Simulation summary

HSE06 ΔSCF on r2SCAN+rVV10 geometries gives a Mo atom (in C2H5Cl3Mo; bonded to C and 3 Cl, and to O of the surface) of the adsorbed product of the step O-MoCl4* + BEt3 → O-MoEtCl3* + BEt2Cl (earlier: MoCl5 binds at O-H and loses Cl as HCl) on α-cristobalite SiO2(101) with 4.9 single silanols per nm² (coverage 0.61 per nm²) (remark: not checked against measurements; the product may have lower forms; about the mean of a spin-split line; functionals disagree widely; less sure for a transition metal in a compound) a core-level Mo 3d5/2 binding-energy shift (relative to Mo bonded to 6 C in gaseous hexacarbonylmolybdenum) of 3.47 eV.